Calculated properties

[r²SCAN+rVV10] methylated amorphous SiO2 as a model for SiOCH, with 2.8 Si–CH3 nm⁻² and 1.4 OH nm⁻², reaction O-H* + Si(NCO)4 → O-Si(NCO)3* + HNCO, 1.45 nm² supercell (remark: one patch of a glass that a learned potential made; the slab may have a lower form): dTS(H–N) of the bond formed in the reaction = 1.44 Å, dTS(Si–O) of the bond formed in the reaction = 1.76 Å, O–H separation at the saddle point for the bond that breaks = 1.08 Å, Si–N separation at the saddle point for the bond that breaks = 2.07 Å, lower limit of the transition-state imaginary frequency = 481 cm-1, zero-point energy correction to the transition-state energy relative to the separated reactants = -0.05 eV
[r²SCAN+rVV10] amorphous Ta2O5 with 4.7 OH per nm², carrying the product of O-H* + Mo(NMe2)4 → O-Mo(NMe2)3* + HNMe2 (with further changes of bonds), reaction Mo(NMe2)2(NMe2·H)* + H2 → MoH(NMe2)(NMe2·H)* + HNMe2, 1.27 nm² supercell (remark: one patch of a glass that a learned potential made; the precursor's own reaction is doubtful; the slab has a lower form): dTS(H–N) of the bond formed in the reaction = 1.43 Å, dTS(Mo–H) of the bond formed in the reaction = 2.00 Å, transition-state distance of the cleaved H-H bond = 0.98 Å, Mo–N separation at the saddle point for the bond that breaks = 2.17 Å, lower limit of the transition-state imaginary frequency = 1078 cm-1, zero-point energy correction to the transition-state energy relative to the separated reactants = 0.10 eV
[r²SCAN+rVV10] model ruthenium native oxide, disordered RuO2 on Ru(0001), OH density 3.8 per nm², reaction O-H* + Mo(NMe2)4 → O-Mo(NMe2)3* + HNMe2 (Mo(NMe2)4 = tetrakis(dimethylamido)molybdenum), 1.57 nm² supercell (remark: one patch of a glass that a learned potential made): dTS(H–N) of the bond formed in the reaction = 1.40 Å, dTS(Mo–O) of the bond formed in the reaction = 1.96 Å, O–H separation at the saddle point for the bond that breaks = 1.10 Å, Mo–N separation at the saddle point for the bond that breaks = 2.18 Å, lower limit of the transition-state imaginary frequency = 376 cm-1, zero-point energy correction to the transition-state energy relative to the separated reactants = 0.06 eV
[r²SCAN+rVV10] Si0.5Ge0.5(100)-(2×1), with one H on each dimer atom, reaction Si-H* + HfCp(NMe2)3 → Si-Hf(C5H5)(NMe2)2* + HNMe2 (HfCp(NMe2)3 = (cyclopentadienyl)tris(dimethylamido)hafnium), 1.22 nm² cell (remark: one random arrangement of the alloy): dTS(H–N) of the bond formed in the reaction = 1.34 Å, dTS(Hf–Si) of the bond formed in the reaction = 4.49 Å, Si–H separation at the saddle point for the bond that breaks = 1.82 Å, lower limit of the transition-state imaginary frequency = 960 cm-1
[r²SCAN+rVV10] bare cubic TaN(100), distorted, reaction Ru(EtCp)(dmpd) → C14H19Ru* + H* (by C-H scission, with the H going to the surface's N; Ru(EtCp)(dmpd) = (2,4-dimethylpentadienyl)(ethylcyclopentadienyl)ruthenium), 1.54 nm² supercell (remark: a structure isn't fully relaxed; the ideal slab's distortion is peculiar to this cell): dTS(H–N) of the bond formed in the reaction = 1.29 Å, C–H separation at the saddle point for the bond that breaks = 1.47 Å, lower limit of the transition-state imaginary frequency = 1428 cm-1
[r²SCAN+rVV10] amorphous WO3 with 4.1 OH per nm² (a model of tungsten's native oxide), carrying the product of O-H* + Mo(NtBu)2(NMe2)2 → O-Mo(NtBu)2(NMe2)* + HNMe2, reaction Mo(NtBu)2(NMe2)* + H2 → MoH(NtBu)2* + HNMe2, 1.46 nm² supercell (remark: one patch of a glass that a learned potential made; the precursor's own reaction is doubtful): dTS(H–N) of the bond formed in the reaction = 1.49 Å, dTS(Mo–H) of the bond formed in the reaction = 1.88 Å, transition-state distance of the cleaved H-H bond = 0.96 Å, Mo–N separation at the saddle point for the bond that breaks = 2.09 Å, lower limit of the transition-state imaginary frequency = 1176 cm-1, zero-point energy correction to the transition-state energy relative to the separated reactants = 0.12 eV
[r²SCAN+rVV10] TiN(111), with a full layer of O in the places of the next N, and H on one O in three, carrying the product of O-H* + Mo(NMe2)4 → O-Mo(NMe2)3* + HNMe2, reaction Mo(NMe2)3* + H2 → MoH(NMe2)2* + HNMe2, 0.93 nm² supercell (remark: the precursor's own reaction is doubtful): dTS(H–N) of the bond formed in the reaction = 1.39 Å, dTS(Mo–H) of the bond formed in the reaction = 1.98 Å, transition-state distance of the cleaved H-H bond = 0.93 Å, Mo–N separation at the saddle point for the bond that breaks = 2.16 Å, lower limit of the transition-state imaginary frequency = 1084 cm-1, zero-point energy correction to the transition-state energy relative to the separated reactants = 0.10 eV